Simulation summary

r2SCAN+rVV10 on rescaled rev-vdW-DF2 geometries run on Si-terminated PtSi(011) slab with one Ni atom substituted for Si in its uppermost atomic plane, off-site relaxation of Ni, indices for a cell with b < a < c (remark: the same calculation in rev-vdW-DF2 missed its lab check on pure metals) finished: E_sub (Ni replacing Si, vs. solid Si and FM solid Ni) = 0.51 eV, E_seg (vs. equivalent site 5.1 Å deep, negative when this site is preferred) = -0.50 eV
HSE06//r2SCAN+rVV10 run on InP(110) surface carrying 10.9 adsorbed chlorine atoms per nm², with no adsorbates beforehand, reaction 1/2 Cl2(g) → Cl(surface), surface area of 1.47 nm² per cell (remark: r2SCAN+rVV10 missed its lab check on metals; a rebuilt layer, which a real surface needn't reach) finished: ΔE_r averaged over coverage from 0 to this value = -1.46 eV, mean ΔE_rxn from 8.2 nm⁻² up to this coverage = -1.16 eV
ωB97M-V//PBE0-D3(BJ) run on gas-phase reaction CH3N(CH3)CHCHN(CH3)CH3 → CH3N(CH3)CHCHNCH3 + CH3 finished: molar enthalpy of reaction at 298 K = 243.6 kJ/mol
ωB97X-D3(BJ) run on gaseous Pd(OH)⁻, singlet, anion of: hydroxopalladium finished: Pd–O separation = 2.023 angstrom
transition-state theory on optB88-vdW//r2SCAN+rVV10 run on clean Ru(0001), reaction HfCp(NMe2)3 → Hf(C5H5)(NMe2)2* + NMe2* (HfCp(NMe2)3 = (cyclopentadienyl)tris(dimethylamido)hafnium) at a full inhibitor layer of 3-hexyne (bound by hexyne → C6H9* + ½ H2; 3.2 per nm²), less one molecule per cell,, A = 1.57 nm², P = 10 Pa (remark: not checked against measurements; with estimated vibrations) finished: log10[k(250 °C)/s⁻¹] for the adsorbed precursor state reacting = -16.9
rev-vdW-DF2//r2SCAN+rVV10 run on bare (001) face of TiSi2 in the C54 structure (Strukturbericht notation), reaction [C5H7O2]* + Ru(tmm)(CO)3 → [C5H7O2]Ru(tmm)(CO)2* + CO (Ru(tmm)(CO)3 = tricarbonyl(trimethylenemethane)ruthenium) at a full inhibitor layer of acetylacetone (enol) (bound by Hacac → C5H7O2* + H*; 2.6 per nm²), A = 1.57 nm² per cell (remark: not checked against measurements; a higher saddle may lie on the way; from a constrained structure, not a true saddle; the slab has a lower form) finished: saddle-point energy relative to the isolated reactants = 2.33 eV, E_a from the adsorbed state = 2.74 eV
rev-vdW-DF2 run on (101) surface of low cristobalite (SiO2) carrying 2.4 Me3SiO and 2.4 OH groups per nm², band of the O-H stretch of weakly hydrogen-bonded OH bonded to Si (one mode per cell), in-plane cell area of 1.6 nm² (remark: one of several forms of this termination) finished: d_avg of the bonds involved in the stretching mode = 0.973 angstrom
rev-vdW-DF2 run on Ir(100) slab with a single Mo-for-Ir substitution at 3.8 Å depth (remark: this method missed its lab check on pure metals; the real surface reconstructs, unlike this one) finished: substitutional energy of Mo at the Ir site (μ_Mo and μ_Ir from the pure solids) = -0.98 eV
LAK on r2SCAN geometries run on low-density amorphous InGaZnO4 (4.75 g/cm³), O atom (bonded to 2 In and 1 Ga at 1.83 to 2.25 Å), melt-quench model no. 5, without defects (remark: such values missed their lab check; a learned potential made the glass) finished: oxygen-17 quadrupolar coupling C_Q = -3.53 MHz
RPBE//rev-vdW-DF2 run on reaction MoOCl4(g) + 2 HCHO(g) → Mo(s) + CO2(g) + CO(g) + 4 HCl(g) (remark: this method missed its lab check, putting depositions too far uphill) finished: electronic energy of reaction = 0.68 eV, reaction Gibbs energy at 200 °C with all gaseous species at partial pressures of 1 bar = -1.42 eV, reaction Gibbs energy at 300 °C with all gaseous species at partial pressures of 1 bar = -1.80 eV, reaction Gibbs energy at 400 °C with all gaseous species at partial pressures of 1 bar = -2.18 eV
r2SCAN run on polar orthorhombic HfO2 (space group Pca2_1) with 6.25% of the cations replaced by Y and 6.25% by Nb, fully relaxed, single Hf28Y2Nb2O64 SQS finished: orientationally averaged static dielectric constant, clamped cell = 23.0, static k value along the long a-axis at fixed strain = 20.2, clamped static relative permittivity along b = 25.2, static dielectric constant parallel to the polarization axis c at constant strain = 23.5
HSE06 run on peroxide defect formed by hole self-trapping (charge state +2) in amorphous In-Ga-Zn-O (In:Ga:Zn = 1:1:2), on atoms within a few Å of an O site at the VBM, initial O–Zn bond lengths 1.88, 1.90 and 1.91 Å (remark: a learned potential made the glass; not checked against measurements, and a related check on crystals missed; a single hole may be bound too weakly; one site in one model; includes a lasting rearrangement of the glass) finished: effective correlation energy U_eff = -0.14 eV
harmonic transition-state theory on rev-vdW-DF2 run on decomposition of adsorbed Al(acac)(CH3)2 to adsorbed Al(CH3)2 and an adsorbed acetylacetonate ligand on the Al/Sc-terminated (111) surface of Al3Sc, acac: acetylacetonate (remark: this method missed its lab check on barriers; an earlier saddle may be higher) finished: log10 of the rate constant of the forward reaction in s⁻¹ at 200 °C = 9.7, log10 of the rate constant of the forward reaction in s⁻¹ at 300 °C = 10.3, log10 of the rate constant of the forward reaction in s⁻¹ at 400 °C = 10.7, log10(k_rev/s⁻¹) at 300 °C, per site at unit coverages = 9.0, reactive sticking coefficient at 300 °C (log10) = 0.0
r2SCAN+rVV10 run on wurtzite AlN alloyed with Sc at 33.3% of the cation sites, (0001) growth plane, +3% biaxial strain, disorder represented by a single quasi-random Al32Sc16N48 supercell finished: density (ρ) = 3.346 g/cm³, effective polar phonon frequency perpendicular to c = 586 cm⁻¹, effective IR-active phonon frequency for E ∥ c = 429 cm⁻¹
r2SCAN+rVV10 run on RhAl(110)/wz-AlN(0001)/RhAl(110) stack in short circuit, monodomain film of 8 cation layers, abrupt interfaces, RhAl in the CsCl structure strained to match it, layer 1 at the tail of the polarization vector (remark: not checked against measurements; the electrode is strained by up to 6.4%) finished: layer-averaged cation Bader charge (cation layer 7) = 2.40 e, layer-averaged cation Bader charge (cation layer 8) = 2.23 e
ωB97M-V/SMD//B3LYP-D4 with no outer waters run on aqueous [SnF(OH)2]⁻, trigonal pyramidal, singlet finished: highest occupied orbital eigenvalue ε_H = -8.460 eV, orbital energy of the possibly diffuse LUMO = 1.059 eV, continuum solvation energy = -297.5 kJ/mol, μ (center-of-mass origin) = 8.03 D